First-principles data

formula; case; method; remark; ideal coercive field from the steepest point of the switching energy profile, forward [MV/cm]; intrinsic E_c from the steepest slope of the path (backward) [MV/cm]
Ga-substituted polar orthorhombic Hf0.25Zr0.75O2 with Ga on 6.25% of cation sites and 1.56% of the O sites vacant to compensate it; stress-free, one quasi-random Zr23Hf7Ga2O63 cell, uniform polarization reversal with oxygen crossing the cation planes, through Pbcm; DFT-r2SCAN; "the same calculation in r2SCAN+rVV10 missed its lab check; real films switch at far lower fields"; 16.2; 14.2
La-substituted polar orthorhombic HfO2 with La on 6.25% of cation sites and 1.56% of the O sites vacant to compensate it; (111) film at +2% biaxial strain, one quasi-random Hf30La2O63 cell, uniform polarization reversal through the tetragonal structure; DFT (LDA); "the same calculation in r2SCAN+rVV10 missed its lab check; the tetragonal structure is distorted; real films switch at far lower fields"; 10.6; 7.9